Simulation summary

crystal	case	method	remark	segregation energy from a substitutional site in bulk NiAl (negative if bound) [eV]
Cu substituting for Ni at the Σ7 (321)[-111] symmetric tilt grain boundary in CsCl-type NiAl	substituting for Ni 0.5 Å from the boundary plane, one solute atom per 0.92 nm²	r2SCAN	not checked against measurements	-0.08